Simulation summary

We ran DFT (PBEsol) on Br2Cu6FI3 (P31m, No. 157) (remark: doubtful: the cell and its end members may not have kept one structure) and found that its energy relative to the composition-weighted average of Cu2BrI and Cu2FI in their P3m1 forms is 17.89 meV per atom.